Cd5Zn7Se8S4 (space group P1) by DFT (r2SCAN) => calculated density 5.13 g/cm3, decomposition energy (negative if stable) 24 meV/atom, cohesive energy per atom 2.82 eV atom⁻¹
Ba2SrNiNb2O9 (space group P-3m1) by DFT (r2SCAN) => average surface energy γ_avg of the Wulff particle 1.06 J/m², dominant facet family's share of the equilibrium crystal shape (ECS) area 48 %, equilibrium morphology flatness 1.17, elongation of the crystal's equilibrium form 1, equilibrium crystal shape (ECS) sphericity Ψ 0.94, E_form (5 nm NP) -2.847 eV atom⁻¹
B2O3 (space group I-43d) by hybrid DFT (HSE06) => calculated smallest direct band-gap energy E_g,dir 7.51 eV
Fe3Al3Si2(10-1) surface (space group P1) by DFT (r2SCAN) (remark: on the first side of (10−1), N next to Al, H to Al and Fe) => NH3 dissociated-state energy with the fragments next to each other (r2SCAN meta-GGA) -1.23 eV
La2VO5 (space group Pnma) by hybrid DFT (HSE06) => calculated smallest direct band-gap energy E_g,dir 3.07 eV, calculated density 5.55 g/cm3, decomposition energy (negative if stable) -5 meV/atom
YSiTe3 (space group P21/c) by r2SCAN+rVV10 => calculated density 5.50 g/cm3, decomposition energy (negative if stable) 41 meV/atom, cohesive energy per atom 4.21 eV atom⁻¹
Ni3Pd2Ag(001) surface (space group P-1) by DFT (r2SCAN) => surface energy γ 1.25 J/m²
Ca2LaRh2O7 (space group Cmc21) by r2SCAN+rVV10 => volume 12.4 Å³ per atom
LaEuNi4 (space group F-43m) by DFT (r2SCAN) (remark: the magnetic order is undecided) => maximum local magnetic moment 6.72 μ_B, μ_0M_s 0.00 T, magnitude of the spin polarisation P at the Fermi energy 0.00 %, E(lowest non-FM order) − E(FM) -1 meV per magnetic atom
La3BC2O (space group Cmcm) by DFT (r2SCAN) => calculated density 6.43 g/cm3, cohesive energy per atom 6.31 eV atom⁻¹, electronic DOS g(E_F) 0.382 per eV per atom
Rb2CuGaF6 (space group Fm-3m), treated as non-magnetic by r2SCAN+U => calculated smallest direct band-gap energy E_g,dir 0.92 eV
Al2GeSiS6 (space group Cc) by r2SCAN+rVV10 => shear modulus 14 GPa, elastic modulus 36 GPa
Ti3C2Sb2(0001) surface (space group R-3m), slab: large by DFT (r2SCAN) => r²SCAN adsorption energy of F 1.07 eV
SbPS3 (space group P21/c) by r2SCAN+rVV10 => volume 24.5 Å³ per atom
Ga5Ti6O16 (space group R-3m), (0001) surface by DFT (r2SCAN) => E_vac − E_F 4.73 eV
TiVGe(112) surface (space group P4/nmm) by DFT (r2SCAN) => surface energy γ 2.23 J/m²